AlN [Fm-3m], (110) surface, 7.2 Å film | DFT-PBEsol | surface energy 3.45 J/m2
fluorite-type LaH2 [Fm-3m], (110) surface, 7.9 Å film | DFT (LDA) (remark: doubtful: it includes the strain energy of another functional's geometry) | surface energy 1.03 J/m2
cubic ScN, (001) face, thickness t = 11.2 Å | DFT-PBEsol | surface energy 1.36 J/m2
AlGa2As3 [P3m1], (11-20) surface, 4.0 Å film | PET-OMat-S (machine-learned potential) | surface energy 0.49 J/m2
CoNiCu [Imm2], (100) surface, 6.1 Å film | DFT-PBEsol | surface energy 2.49 J/m2
Hf2VC3 [#12], (100) face, thickness t = 6.8 Å | DFT-PBE | surface energy 1.51 J/m2
Zr3CN2 [#71], (010) face, thickness t = 9.2 Å | DFT-PBE (remark: doubtful: it includes the strain energy of another functional's geometry) | surface energy 1.36 J/m2
D019 Ni3Sn, (0001) face, thickness t = 10.6 Å | PET-MAD-S 1.6 (machine-learned potential) | surface energy 1.65 J/m2
AuAg [#166], (11-20) face, thickness t = 5.7 Å | DFT-PBEsol | surface energy 1.19 J/m2
CrFeB8 [#10], (110) face, thickness t = 5.0 Å | DFT-PBE (remark: doubtful) | surface energy 1.93 J/m2
FeCoPd [#107], (100) face, thickness t = 4.2 Å | EAM (force field) | surface energy 1.95 J/m2
rocksalt CdO, (110) face, thickness t = 6.7 Å | PET-OMAD-S (machine-learned potential) | surface energy 1.30 J/m2; vs expt.: CdO (Fm-3m): mean surface energy = 0.5 J/m² (rough surface enthalpy from heat of dissolution of powder, heat of solution calorimetry)
Ru2Rh [#12], (001) face, thickness t = 18.4 Å | BLYP (remark: doubtful: it includes the strain energy of another functional's geometry) | surface energy 1.81 J/m2
In2GaAs3 [I-4m2], (100) surface, 8.4 Å film | optB88-vdW (remark: doubtful: it includes the strain energy of another functional's geometry) | surface energy 0.61 J/m2
hcp Al [P63/mmc], (0001) surface, 11.7 Å film | DFT-PBE (remark: doubtful: it includes the strain energy of another functional's geometry) | surface energy 0.82 J/m2; vs expt.: Al (fcc, Fm-3m): mean surface energy = 1.1 J/m²
Mn2NiAuSb2 [#160], (11-20) face, thickness t = 8.6 Å | PET-OMat-S (machine-learned potential) | surface energy 0.81 J/m2
PtNiAl2 [#31], (100) face, thickness t = 8.3 Å | DFT-PBE | surface energy 1.60 J/m2
SiC [#194], (10-10) face, thickness t = 4.9 Å | non-SCC DFTB (tight binding) | surface energy 1.44 J/m2; vs expt.: SiC (hexagonal, P63mc): mean surface energy = 3 J/m²
antifluorite Li2S, (110) face, thickness t = 6.0 Å | RPBE (remark: doubtful: it includes the strain energy of another functional's geometry) | surface energy 0.54 J/m2
Sr2HfTiO6 [#87], (100) face, thickness t = 11.1 Å | PBEsol+U (remark: doubtful: it includes the strain energy of another functional's geometry) | surface energy 1.35 J/m2
anatase-type SnO2, (110) face, thickness t = 7.1 Å | CHGNet 0.3.0 (machine-learned potential) | surface energy 1.03 J/m2
Ti5C2N3 [#71], (010) face, thickness t = 4.3 Å | MACE-MPA-0 (machine-learned potential) | surface energy 1.89 J/m2
antifluorite Li2Se, (111) face, thickness t = 6.9 Å | DFT-r2SCAN | surface energy 0.34 J/m2
NiMn [#166], (10-10) face, thickness t = 4.9 Å | DFT-PBEsol (remark: doubtful) | surface energy 3.14 J/m2